Q: What does r2SCAN+D3(BJ) give for Ba2Ga2AlSi [P-4m2] (remark: doubtful: it includes the strain energy of another functional's geometry)?
A: The alloy formation enthalpy from the P4/nmm parent compounds BaGaAl and BaGaSi is 15.09 meV atom⁻¹.